With GGA-PBE, we obtain for Ag3Cu3GaSb (space group #160) a density of states within about 0.2 eV of the Fermi level of 0.261 states/eV per atom.
With revPBE, we obtain for eta-Cu2In an energy of formation of 0.1 eV/atom. In the lab, it shows a formation enthalpy of -24 kJ/mol, or -0.0829 eV/atom (η).
With GGA-PBE, we obtain for ScBP2 (space group C2/m) a mean distance from the Sc site to its first shell of neighbours of 2.625 Å.
Calculations on ordered Mg0.5Zn0.5Te (space group #65) with HSE06 hybrid DFT yield a calculated smallest direct gap of 2.379 eV.